Simulation summary

Compound & System & Functional & Remark & Net s spin on the atom (in its PAW sphere) [electrons] & Net p spin on the atom (in its PAW sphere) [electrons] \\
\hline
amorphous InGaZnO4 generated with a cooling rate of 270 K/ps & O atom (neighbours Ga at 1.96 Å (which has 5 O), In at 2.08 Å (4 O), Zn at 2.24 Å (5 O), In at 2.26 Å (6 O); 3.51 Å from the defect) at an O vacancy (charge +1; the missing O was bonded to 2 In and 1 Ga; nearest metals In at 2.0 Å, In at 2.1 Å, Ga at 2.3 Å, Ga at 3.5 Å and In at 3.8 Å) & r2SCAN & a learned potential made the glass; this form is never the stable one in HSE06 & 0.006 & 0.084 \\